Formula; Symmetry; Functional; Shortest Mg–At bond length [angstrom]; Shortest Cs–At bond length [angstrom]
CsMgAt3; P63/mmc; r2SCAN+rVV10; 3.01; 4.19